Task: estimate the r²SCAN result for a Si vacancy near the interface of SiO2 on 4H-SiC(11-20) (2.3 Å into the 4H-SiC from interface 1, at a site bonded to 4 C) (remark: one site in one model; the defect moves or rebonds away from this site; its rebonding leaves an atom further out short of a bond; a broken-symmetry spin state; the same calculation in HSE06 missed its lab check).
Answer: effective U for charge state +1 0.74 eV and effective U for charge state 0 0.33 eV

Q: What does HISS give for In on Hf's site near the interface of amorphous HfO2 on amorphous In2O3 (1.3 Å into the amorphous HfO2 from interface 1, at a site bonded to 6 O) (remark: one site in one model; involves a charge at which the stack's own anions bond to each other; not converged with the cell's size; the same calculation in HSE06 missed its lab check)?
A: The effective U for charge state 0 is -1.10 eV.

Task: estimate the r²SCAN result for interstitially incorporated C close to where the Al2O3 film meets the 4H-SiC(0001) substrate (5.4 Å into 4H-SiC from interface 2, C face (000-1) of 4H-SiC against Al2O3, bonded to 1 C + 2 Si at charge +2 and to 4 Si at charge -2) (remark: one site in one model; its depth differs with its charge; the same calculation in HSE06 missed its lab check).
Answer: effective U for charge state +1 0.70 eV and effective U for charge state 0 1.05 eV

Task: estimate the HSE06 result for substitutional In on the P site near the In-terminated InP(001) surface covered with Al2O3 (4.7 Å into the InP from interface 2, the lower cation-terminated (001) face of InP against Al2O3, at a site bonded to 4 In) (remark: one site in one model; this method missed its lab check).
Answer: effective U for charge state +1 -0.06 eV, effective U for charge state 0 0.47 eV and effective U for charge state -1 0.43 eV

Task: estimate the TASK result for interstitial O near the interface of amorphous HfO2 on amorphous In3GaZn2O8 (4.3 Å into the amorphous In3GaZn2O8 from interface 2, bonded to 2 In + 2 Zn at charge +2, bonded to 3 In + 1 Zn at charge -2) (remark: one site in one model; includes a wider rearrangement of the stack; the defect moves or rebonds away from this site; not converged with the cell's size; the same calculation in HSE06 missed its lab check).
Answer: effective U for charge state 0 0.19 eV

Task: estimate the r²SCAN result for Ga_Hf near the a-HfO2/a-InGaZn4O7 interface (interface 2, depth 6.0 Å into a-HfO2, 6 oxygen neighbors) (remark: one site in one model; involves a charge at which the stack's own anions bond to each other; a charge may be bound only by the small cell; the same calculation in HSE06 missed its lab check).
Answer: effective U for charge state +1 1.90 eV and effective U for charge state 0 -0.58 eV

Task: estimate the HSE06 result for H_i near a-SiO2 on β-Ga2O3(010) (1.6 Å from interface 2 in a-SiO2, bonded to 1 O for q = +1 and to 1 Ga for q = -1) (remark: one site in one model; the H stays a proton, with its electrons on the stack's own atoms; its depth differs with its charge; this method missed its lab check).
Answer: effective U for charge state 0 -1.25 eV

Task: estimate the r²SCAN result for a Si vacancy near the interface of HfO2/SiO2 on Si(110) (6.5 Å into the Si from interface 4, the lower (110) face of Si against SiO2, at a site bonded to 4 Si) (remark: one site in one model; a nearby site is lower; a lower state of another sort isn't counted; the same calculation in HSE06 missed its lab check).
Answer: effective U for charge state +1 0.24 eV, effective U for charge state 0 0.51 eV and effective U for charge state -1 0.24 eV

Q: What does HISS give for interstitial H near the interface of HfO2 on Ge(001) (1.2 Å into the Ge from interface 2, the lower (001) face of Ge against HfO2, bonded to 1 O at charge +1, bonded to 1 O at charge -1) (remark: one site in one model; includes a wider rearrangement of the stack; the H stays a proton, with its electrons on the stack's own atoms; its depth differs with its charge; the same calculation in HSE06 missed its lab check)?
A: The effective U for charge state 0 is -0.54 eV.

Task: estimate the HSE06 result for a Si monovacancy near the interface between SiO2 and Si(111) (1.9 Å into the Si from interface 1, at a site bonded to 4 Si) (remark: one site in one model; a nearby site is lower; a lower state of another sort isn't counted; the carrier is trapped on other atoms nearby; this method missed its lab check).
Answer: effective U for charge state -1 -0.08 eV

Task: estimate the HSE06 result for N on O's site near the interface of amorphous Al2O3 on amorphous InGaZn4O7 (0.0 Å into the amorphous Al2O3 from interface 1, at a site bonded to 2 Al + 2 Zn) (remark: one site in one model; a lower electronic state wasn't relaxed; includes a wider rearrangement of the stack; not converged with the cell's size; this method missed its lab check).
Answer: effective U for charge state +2 0.94 eV

Q: What does HISS give for an N vacancy near the interface of amorphous Al2O3 on amorphous Si3N4 (1.2 Å into the amorphous Si3N4 from interface 2, at a site bonded to 3 Si) (remark: one site in one model; the defect moves or rebonds away from this site; the same calculation in HSE06 missed its lab check)?
A: The effective U for charge state 0 is -0.33 eV.